Computed values

HSE06 on r2SCAN geometries predicts that the 48 In atoms in amorphous 4:1:1 indium-gallium-zinc oxide (sample 7, generated by quenching, no defect introduced) (remark: such values missed their lab check, which had only other elements; a learned potential made the glass) has a ¹¹⁵In C_Q magnitude averaged over all sites of 195 MHz, a magnitude of the ¹¹⁵In quadrupole coupling constant C_Q averaged over the 6 atoms with 4 O nearest neighbors of 218 MHz, a magnitude of the ¹¹⁵In quadrupole coupling constant C_Q averaged over the 15 atoms with 5 O nearest neighbors of 197 MHz and a magnitude of the ¹¹⁵In quadrupole coupling constant C_Q averaged over the 26 atoms with 6 O nearest neighbors of 186 MHz.

r²SCAN predicts that the 24 In atoms in amorphous 2:3:1 indium-gallium-zinc oxide (sample 6, generated by quenching, no defect introduced) (remark: such values missed their lab check, which had only other elements; a learned potential made the glass) has a ¹¹⁵In C_Q magnitude averaged over all sites of 220 MHz, a magnitude of the ¹¹⁵In quadrupole coupling constant C_Q averaged over the 10 atoms with 5 O nearest neighbors of 257 MHz and a magnitude of the ¹¹⁵In quadrupole coupling constant C_Q averaged over the 13 atoms with 6 O nearest neighbors of 193 MHz.

r²SCAN gives the 42 In atoms in amorphous 3:1:1 indium-gallium-zinc oxide (sample 5, generated by quenching, no defect introduced) (remark: such values missed their lab check, which had only other elements; a learned potential made the glass) a ¹¹⁵In C_Q magnitude averaged over all sites of 205 MHz, a magnitude of the ¹¹⁵In quadrupole coupling constant C_Q averaged over the 19 atoms with 5 O nearest neighbors of 211 MHz and a magnitude of the ¹¹⁵In quadrupole coupling constant C_Q averaged over the 21 atoms with 6 O nearest neighbors of 196 MHz.

r²SCAN predicts that the 36 In atoms in In-Ga-O in the amorphous phase (In:Ga at. ratio 1:1) (sample 7, generated by quenching, no defect introduced) (remark: such values missed their lab check, which had only other elements; a learned potential made the glass) has a ¹¹⁵In C_Q magnitude averaged over all sites of 217 MHz, a magnitude of the ¹¹⁵In quadrupole coupling constant C_Q averaged over the 16 atoms with 5 O nearest neighbors of 228 MHz and a magnitude of the ¹¹⁵In quadrupole coupling constant C_Q averaged over the 19 atoms with 6 O nearest neighbors of 203 MHz.

HSE06 on r2SCAN geometries gives the 48 In atoms in In-Ga-O in the amorphous phase (In:Ga at. ratio 2:1) (sample 6, generated by quenching, no defect introduced) (remark: such values missed their lab check, which had only other elements; a learned potential made the glass) a ¹¹⁵In C_Q magnitude averaged over all sites of 215 MHz, a magnitude of the ¹¹⁵In quadrupole coupling constant C_Q averaged over the 20 atoms with 5 O nearest neighbors of 217 MHz and a magnitude of the ¹¹⁵In quadrupole coupling constant C_Q averaged over the 26 atoms with 6 O nearest neighbors of 216 MHz.

r²SCAN predicts that the 24 In atoms in amorphous 2:1:3 indium-gallium-zinc oxide (sample 4, generated by quenching, no defect introduced) (remark: such values missed their lab check, which had only other elements; a learned potential made the glass) has a ¹¹⁵In C_Q magnitude averaged over all sites of 206 MHz, a magnitude of the ¹¹⁵In quadrupole coupling constant C_Q averaged over the 11 atoms with 5 O nearest neighbors of 216 MHz and a magnitude of the ¹¹⁵In quadrupole coupling constant C_Q averaged over the 13 atoms with 6 O nearest neighbors of 197 MHz.